Computed values

At the PBEsol ΔSCF on r2SCAN+rVV10 geometries level, a C atom (in a molecule with no bond to the surface; bonded to 3 F and C; one of 2 alike) of intact adsorbed hexafluoroacetylacetone (enol) on SiO2 (amorphous, 4.1 surface OH per nm²) (adsorbate coverage of 0.69 per nm²) (remark: not checked against measurements; one small patch, and a learned potential made the glass; the surface is metastable, as it has a lower form) shows a C 1s core-level shift relative to C bonded to 3 F and C in gas-phase Hhfac, averaged over 2 such atoms of -0.57 eV.

At the PBEsol ΔSCF on r2SCAN+rVV10 geometries level, a C atom (in C2H6N; bonded to 3 H and N; one of 2 alike) of the adsorbed product of the step ZrCp(NMe2)3 → Zr(C5H5)(NMe2)2* + NMe2* on clean monoclinic HfO2(-111) slab (adsorbate coverage of 0.76 per nm²) (remark: not checked against measurements; the product may have lower forms) shows a ΔBE(C 1s) relative to C bound to 3 H and N in CpZr(NMe2)3 vapor of -0.51 eV.